| compound | case | method | remark | result |
|---|---|---|---|---|
| N2O* on O-precovered Rh(111), 9.9 O nm⁻² | 1.01 nm² cell | RPBE//rev-vdW-DF2 | the same calculation in rev-vdW-DF2 missed its lab check on clean surfaces; the search may have missed a lower arrangement of the layer | adsorption energy (negative values indicate binding) 0.12 eV |
| Al(CH3)3 on the Al-terminated CuAl2(001) slab (θ phase, initial I adatom density 6.8 per nm²) | 1.46 nm² cell | optB88-vdW//rev-vdW-DF2 | the same calculation in rev-vdW-DF2 missed its lab check on clean surfaces; the surface itself rearranges | adsorption energy (negative values indicate binding) -0.62 eV |
| N2H4 adsorbate on Ru(10-15) predosed with 1.2 dmbd per square nanometre | 1.69 nm² cell, dmbd: 2,3-dimethylbutadiene | RPBE//rev-vdW-DF2 | the same calculation in rev-vdW-DF2 missed its lab check on clean surfaces | adsorption energy (negative values indicate binding) -0.98 eV |
| SiCl4 adsorbed on Si-terminated Mo3Si(110) precovered with 5.9 Si per nm² | 1.35 nm² cell | r2SCAN+rVV10//rev-vdW-DF2 | the same calculation in rev-vdW-DF2 missed its lab check on clean surfaces | adsorption energy (negative values indicate binding) -0.42 eV; adsorption energy penalty vs. the clean surface (positive = weaker binding) 0.05 eV |
| Al(acac)(CH3)2/Mo(111) adsorption complex | acac: acetylacetonate | RPBE//rev-vdW-DF2 | the same calculation in rev-vdW-DF2 missed its lab check | adsorption energy (negative values indicate binding) -1.15 eV |
| Al(CH3CH(CH2)CH3)2(dmap) adsorbed on Al-terminated NiAl(100) | dmap: 1-dimethylamino-2-propoxide | RPBE//rev-vdW-DF2 | the same calculation in rev-vdW-DF2 missed its lab check | adsorption energy (negative values indicate binding) -0.34 eV; reaction energy of formation from solid aluminum and the gases CH4, H2O, NH3 and H2 10.59 eV |
| hexafluoroacetylacetone (enol) adsorbed on amorphous HfO2 with 6.7 F per nm² | coverage 0.84 per nm², intact | ωB97M-V//r2SCAN+rVV10 | not checked against measurements; one small patch, and a learned potential made the glass; the surface is metastable, as it has a lower form; a bond of the surface opens | E_ads (negative for stable adsorption) -1.69 eV |
| Al(N(CH3)2)3 adsorbed on Al-terminated RuAl(100) precovered with 1.9 Me-amd per nm² | 1.61 nm² cell, Me-amd: N,N'-dimethylacetamidinate | rev-vdW-DF2 | this method missed its lab check on clean surfaces | adsorption energy (negative values indicate binding) -2.64 eV; adsorption energy penalty vs. the clean surface (positive = weaker binding) 0.32 eV |
| O3 adsorbed on Ir(111) precovered with 2.9 PF3 per nm² | 1.03 nm² cell | rev-vdW-DF2 | this method missed its lab check on clean surfaces; a stray imaginary mode, so a lower structure may lie near; an adsorbed state may be short-lived; it may split as it lands | adsorption energy (negative values indicate binding) -2.67 eV; adsorption energy penalty vs. the clean surface (positive = weaker binding) 0.01 eV |
| N2O adsorption on GaN(0001) covered by NH2 on 0.75 and NH3 on 0.25 of the top Ga atoms | coverage 0.95 per nm², intact | rev-vdW-DF2//r2SCAN+rVV10 | not checked against measurements; the slab has an unscreened polarization field | E_ads (negative for stable adsorption) -0.16 eV |